DFT results

monoclinic Li2Na2O4Tc (C2/m) / r²SCAN / absolute value of eQV_zz/h at the lithium nucleus 0.118 MHz / highest Li NQR frequency 0.059 MHz / Tc-site V_zz -11.8 ×10²¹ V/m² / Tc quadrupolar asymmetry parameter η_Q 0.29 / absolute value of eQV_zz/h at the technetium nucleus 36.9 MHz / highest Tc NQR frequency 6.11 MHz
LaRuGeO (P4/nmm) / r²SCAN+rVV10 / bare Drude plasma energy 2.93 eV / smallest principal Drude plasma energy ħω_p 0.48 eV / lowest bulk plasmon energy 14.04 eV / opaque-surface solar absorptance α_sol 63 % / T_lum (film thickness 10 nm) 45 % / width of the photon-energy range with hyperbolic dispersion 0.11 eV
trigonal CaIrO6Sc (P-31c) / HSE / computed direct band gap 0.39 eV
triclinic Sr(OH)I·4H2O (P-1) / r²SCAN+rVV10 / number of electrons in occupied 2p states per O atom 5.1 / occupied O 2p band center relative to the valence band maximum -4.67 eV / number of electrons in occupied 1s states per H atom 0.4 / occupied H 1s band center relative to the valence band maximum -7.61 eV / number of electrons in occupied 5p states per I atom 5.6 / occupied I 5p band center relative to the valence band maximum -0.90 eV
AgGeF5 (C2/c) / r²SCAN / number of electrons in occupied 4d states per Ag atom 10 / occupied Ag 4d band center relative to the valence band maximum -0.47 eV / number of electrons in occupied 4s states per Ge atom 0.5 / occupied Ge 4s band center relative to the valence band maximum -9.35 eV / number of electrons in occupied 4p states per Ge atom 0.7 / occupied Ge 4p band center relative to the valence band maximum -6.41 eV
trigonal Ag2CuPd3 (P-3m1) / r²SCAN / number of electrons in occupied 4d states per Pd atom 9.4 / band center ε_4d − E_F of occupied Pd states -2.33 eV / number of electrons in occupied 3d states per Cu atom 9.8 / band center ε_3d − E_F of occupied Cu states -2.05 eV / number of electrons in occupied 4d states per Ag atom 9.9 / band center ε_4d − E_F of occupied Ag states -4.49 eV
syngenite K2Ca(SO4)2·H2O / r²SCAN / effective electron mass in the b direction 0.54 m₀ / conduction-band effective mass 20° off the bc-plane normal 0.55 m₀ / electron effective mass at 20° from the c axis 0.58 m₀
tetragonal Mg12Pr (I4/mmm) / r²SCAN / bare Drude plasma energy 4.25 eV / smallest principal Drude plasma energy ħω_p 3.52 eV / lowest bulk plasmon energy 10.98 eV / localized surface plasmon resonance quality factor −ε_1/ε_2 at 633 nm 1.1 / opaque-surface solar absorptance α_sol 24 % / T_lum (film thickness 10 nm) 17 %
Zn2In3Ga7 (P2/m) / r²SCAN / ΔE_f 0.10 eV/atom
Zr6CoP2 (P-62m) / r²SCAN / ΔE_f -0.84 eV/atom
La2Pd3Al4Si (P-4m2) / r²SCAN / ρ 6.20 g/cm3
monoclinic BiSe6Ti2 (C2/m) / r²SCAN+rVV10 / magnetization M 0.00 μB per atom